{"compound": "anatase TiO2", "system": "-0.5% isotropic strain within the (110) plane", "method": "GGA-PBEsol", "electron effective mass m* [m0]": 0.56, "lab value": "unstrained TiO2 (anatase, I41/amd): electron mass = 1 m_e (single crystal)"}
{"compound": "Hf1 N4 Zr3", "space_group": "Cmmm", "method": "GGA-PBE", "cell volume per atom [Å3/atom]": 12.0}